{"compound": "B1 BaSe", "system": "wavelength: 355, thickness: 2000, diameter: 80, bias: 5, gap: HSE06, bands: semilocal, shift: 0.61", "method": "a photodiode's simulation (drift-diffusion from r²SCAN+rVV10 and HSE06, with an input set by hand)", "remark": "with an input set by hand", "quantum efficiency at 355 nm [%]": 0.00, "bandwidth-efficiency product [GHz]": 0.00}